the loss of one H atom from adsorbed BHCl2 to the Rh(211) surface, leaving BCl2* and H* was studied in optB88-vdW//rev-vdW-DF2 (remark: the same calculation in rev-vdW-DF2 missed its lab check), where its activation energy from the adsorbed reactant equals 0.16 eV and its transition-state energy referenced to the vapor-phase reactant equals -1.81 eV.
A molybdenum monovacancy (V_Mo) in tetragonal pentamolybdenum trisilicide (Mo5Si3) [I4/mcm] was studied in DFT-r2SCAN (remark: this method missed its lab check on diffusion in compounds; a lower path may exist), where its migration barrier in the basal plane equals 4.56 eV and its sum of defect formation energy and basal-plane migration barrier, stoichiometric crystal at 300 °C equals 5.68 eV.
the gas-phase reaction Ge(OMe)4 + H2O → Ge(OH)(OMe)3 + MeOH was studied in PBE0-D3(BJ) (remark: not checked against measurements), where its ΔH_rxn at 298 K equals 0.6 kJ/mol and its ΔS(298 K, 1 bar) for the reaction equals 28 J/(mol K).
O_i defect in amorphous In-Ga oxide, cation ratio In:Ga = 1:1 (at a site where it rests at charge 0 as a peroxide ion, with O bonded to Ga at 1.96 Å, Ga at 2.01 Å, and O bonded to Ga at 1.89 Å) was studied in DD-PBE0 (remark: a learned potential made the glass; not checked against measurements, and a related check on crystals missed; one site in one model), where its (−2/0) level's depth below the conduction band minimum equals 1.32 eV and its (−2/0) level relative to the valence band maximum equals 2.20 eV.
Within transition-state theory on rev-vdW-DF2//r2SCAN+rVV10, the reaction [C7H5O]* + Ru(EtCp)2 → EtCp* + [C7H5O]Ru(EtCp)* (Ru(EtCp)2 = bis(ethylcyclopentadienyl)ruthenium) at a full inhibitor layer of benzaldehyde (bound by benzaldehyde → C7H5O* + ½ H2; 2.5 per nm²), less one molecule per cell, on clean Ru(0001) (cell footprint 1.57 nm², gas pressure set to 10 Pa) (remark: not checked against measurements; with estimated vibrations) is found to have a log10 of the forward rate constant from the adsorbed state (s⁻¹) at 250 °C of -12.5.
[PdCl2(H2O)2] in water (singlet square-planar complex) was studied in ωB97M-V/SMD//B3LYP-D4 with 12 explicit outer waters, where its total intrinsic atomic orbital (IAO) charge on the outer waters equals 0.21 e.
Within PBE0-D3(BJ), gaseous ZrF3 is found to have a d(Zr-F), central atom to ligand of 1.90 Å, a central-atom Zr partial charge, IAO scheme of 1.52 e and a Q_Bader(Zr), central atom of 2.18 e.
Within RPBE//rev-vdW-DF2, CH3NCHC(CH2)O* -> CH3NCC(CH2)O* + H* on δ-Ni2Si(100) with Ni termination, in the b < a < c setting (remark: not checked against measurements) is found to have a reaction energy with each species adsorbed separately of 0.72 eV.
Within r2SCAN + SOC + Boltzmann transport with a constant mean free path, YAg2 [I4/mmm] (r2SCAN structure) (remark: not checked against measurements) is found to have a three-axis-averaged transverse orbital Δρ/ρ(0) at Bℓ = 100 T nm (ℓ the mean free path) of 0.60 %, a three-axis-averaged transverse orbital Δρ/ρ(0) at Bℓ = 1000 T nm (ℓ the mean free path) of 24 %, an orbital contribution to the longitudinal magnetoresistance at Bλ = 100 T nm, averaged over x, y and z of 0.30 % and an orbital contribution to the longitudinal magnetoresistance at Bλ = 1000 T nm, averaged over x, y and z of 14 %.
thermal ALD of Ir on Ir(211) from IrCp(CO)2, then O2, then H2 (doses: 10 Pa for 2 s then 100 Pa for 10 s then 100 Pa for 10 s, with 5 s purges) was studied in a mean-field microkinetic model on r2SCAN+rVV10//rev-vdW-DF2 (worse than guessing on published processes) (remark: this model missed its lab check; every site acts as a step edge in the model; the precursor already loosens a ligand as it lands; the model has no sink for the precursor's carbon, so any that stays limits growth; no sign that the precursor is stable), where its maximum deposition temperature within the ALD window, scanned from 50 to 400 °C equals 400 °C.
Within harmonic transition-state theory on rev-vdW-DF2, BBB* → B2* + B* on Al/Co-terminated CoAl(110) (remark: this method missed its lab check on barriers; the surface itself rearranges; the saddle has no imaginary mode on a rigid slab) is found to have a log10 kb (s⁻¹ per site, unit coverages) at 300 °C of 8.3.
An O atom (bonded to 2 In and 1 Zn; to 3 In and 1 Zn without the defect; 3.27 Å from the defect) at interstitial H (charge -1; as a hydroxyl; nearest metals In at 2.6 Å, Ga at 2.6 Å, Ga at 3.1 Å, In at 3.3 Å and Ga at 3.4 Å) in a-InGaZnO4 at a low density of 5.53 g/cm³ was studied in LAK on r2SCAN geometries (remark: such values missed their lab check; a learned potential made the glass; metals trap two of the electrons, and in HSE06 such forms are almost never as stable as charge +1), where its oxygen-17 quadrupolar coupling C_Q equals 5.53 MHz.